First-principles data

Task: estimate the HSE result for a neutral Nb vacancy defect (next to 5 Cu and 4 Nb) in Nb3Cu in P4/nmm (32-atom cell, Cu-rich) (remark: doubtful: it includes the strain energy of another functional's geometry).
Answer: ΔEf 2.8 eV

Task: estimate the TM result for a neutral La vacancy defect (16-fold site) in La4SbN2 in P2_1/m (28-atom cell, from the pure elements) (remark: doubtful: it includes the strain energy of another functional's geometry).
Answer: ΔEf 2.5 eV

Task: estimate the GGA-PBEsol result for a neutral Ga vacancy defect in LiCd2GaS4 in I-42m (32-atom cell, from the pure elements).
Answer: ΔEf 6.3 eV

Q: What does HSE give for the neutral Y self-interstitial in Y4Bi3 in I-43d (28-atom cell, Y-rich) (remark: doubtful: it includes the strain energy of another functional's geometry)?
A: The ΔEf is 3.3 eV.

Q: What does GGA-PBEsol give for a neutral In vacancy defect (next to 12 Cu, 3 In and 1 Mg) in MgCu8In3 in P3m1 (36-atom cell, from the pure elements)?
A: The ΔEf is 1.3 eV.

Task: estimate the PET-OMat-S (machine-learned potential) result for a neutral Cd vacancy in CdSnSiO5 in C2/c (48-atom cell, from the pure elements).
Answer: ΔEf 4.9 eV

Q: What does GGA-PBEsol give for a neutral In vacancy defect (next to 4 In and 8 Ir) in Ir5In3 in Cmmm (32-atom cell, In-rich)?
A: The ΔEf is 2.2 eV.

Q: What does r2SCAN+D3(BJ) give for a neutral N vacancy defect (next to 3 Sc and 3 Ti) in Sc5Ti3N8 in R-3m (32-atom cell, from the pure elements)?
A: The ΔEf is 4.1 eV.

Task: estimate the TM result for a neutral Zr vacancy defect in ZrFeZn4 in F-43m (24-atom cell, from the pure elements) (remark: doubtful: the cell isn't fully relaxed).
Answer: ΔEf 2.6 eV

Task: estimate the optB88-vdW result for neutral Sc on the Ni site (site 2 of 2) in ScNi2Zn10 in P-1 (26-atom cell, from the pure elements) (remark: doubtful: it includes the strain energy of another functional's geometry).
Answer: ΔEf 1.0 eV

Task: estimate the r2SCAN+SOC result for a neutral Kr interstitial in Mg3Si2 in P4/mbm (40-atom cell, Si-rich) (remark: doubtful: it includes the strain energy of another functional's geometry).
Answer: ΔEf 4.4 eV

Q: What does PET-OMat-S (machine-learned potential) give for a neutral Zr vacancy defect (site 1 of 2) in Zr3Pd4Sb4 in I-42m (33-atom cell, from the pure elements)?
A: The ΔEf is 3.0 eV.

Task: estimate the HSE result for neutral Y on the In site (site 2 of 3) in YSc4In3N8 in Pm (32-atom cell, from the pure elements) (remark: doubtful: it includes the strain energy of another functional's geometry).
Answer: ΔEf -4.2 eV

Q: What does LDA give for neutral Ag on the Sr site in SrYAgSe3 in P2_1/m (24-atom cell, from the pure elements) (remark: doubtful: it includes the strain energy of another functional's geometry)?
A: The ΔEf is 5.3 eV.

Q: What does PET-OMAD-S (machine-learned potential) give for a neutral C-on-As antisite in TiNbCAs in P-3m1 (32-atom cell, from the pure elements)?
A: The ΔEf is 2.4 eV.

Q: What does SOGGA give for a neutral W-on-Mo antisite (6-fold site) in W5Mo5Ge6 in P1 (32-atom cell, from the pure elements) (remark: doubtful: it includes the strain energy of another functional's geometry)?
A: The ΔEf is 0.4 eV.

Q: What does GGA-PBEsol give for a neutral O vacancy defect in Ba2FeBiO6 in I4/mmm (30-atom cell, from the pure elements) (remark: not the ground state)?
A: The ΔEf is 1.6 eV.

Q: What does r2SCAN-L give for neutral Cd on the Ga site in CdGa2SiO6 in P-3m1 (40-atom cell, from the pure elements) (remark: doubtful: it includes the strain energy of another functional's geometry)?
A: The ΔEf is 3.9 eV.

Q: What does r²SCAN give for a neutral O vacancy defect (site 3 of 3) in Sr3Ta2O7 in I4/mmm (24-atom cell, from the pure elements)?
A: The ΔEf is 6.4 eV.

Q: What does r²SCAN give for a neutral Pd vacancy defect (site 1 of 5) in VPd14Ga in P4/mmm (32-atom cell, from the pure elements)?
A: The ΔEf is 1.3 eV.

Q: What does HSE give for a neutral N vacancy defect in Y2PtN2 in I4/mmm (25-atom cell, from the pure elements) (remark: doubtful: it includes the strain energy of another functional's geometry)?
A: The ΔEf is 2.2 eV.

Task: estimate the r²SCAN result for a neutral Ti vacancy defect (next to 2 Al, 2 Mo and 8 Ti) in Ti4MoAl3 in Cm (32-atom cell, from the pure elements).
Answer: ΔEf 2.7 eV

Task: estimate the LDA result for a neutral Al-on-Fe antisite in Fe2Al3 in I4/mmm (25-atom cell, Fe-rich) (remark: doubtful: it includes the strain energy of another functional's geometry).
Answer: ΔEf 1.8 eV

Task: estimate the GGA-PBEsol result for a neutral Hf vacancy defect (next to 3 Ge and 10 Hf) in Hf3Ge in P1 (32-atom cell, Hf-rich).
Answer: ΔEf 3.1 eV

Q: What does GGA-PBEsol give for a neutral V vacancy (next to 8 Ru) in V5Ru6Si in Cmmm (36-atom cell, from the pure elements)?
A: The ΔEf is 1.6 eV.

Task: estimate the optB88-vdW result for a neutral Te vacancy defect (6-fold site) in TaTe5 in Cmcm (36-atom cell, Ta-rich) (remark: doubtful: it includes the strain energy of another functional's geometry).
Answer: ΔEf 0.0 eV

Task: estimate the LAK result for a neutral Te vacancy defect (site 3 of 3) in La2SbTe3 in P4/nmm (24-atom cell, from the pure elements) (remark: doubtful: it includes the strain energy of another functional's geometry).
Answer: ΔEf 2.8 eV

Q: What does HSE give for a neutral H interstitial in CdSnSe2 in P-1 (24-atom cell, from the pure elements) (remark: doubtful: it includes the strain energy of another functional's geometry)?
A: The ΔEf is 1.5 eV.

Q: What does r2SCAN+SOC give for a neutral Ag vacancy defect (11-fold site) in Ag5ZnIn in P4/mmm (28-atom cell, from the pure elements) (remark: doubtful: it includes the strain energy of another functional's geometry)?
A: The ΔEf is 0.6 eV.

Q: What does r²SCAN give for a neutral Si vacancy defect (next to 3 Ge and 1 Si) in Ge3Si5 in I-42m (64-atom cell, Ge-rich) (remark: doubtful)?
A: The ΔEf is 3.4 eV.

Q: What does TM give for the neutral Te self-interstitial in KTlTe5 in Cm (28-atom cell, from the pure elements) (remark: doubtful: it includes the strain energy of another functional's geometry)?
A: The ΔEf is 1.1 eV.

Task: estimate the r²SCAN result for a neutral Al vacancy defect (site 2 of 2) in Zn3Al2Sn3N8 in Pm (32-atom cell, from the pure elements).
Answer: ΔEf 6.6 eV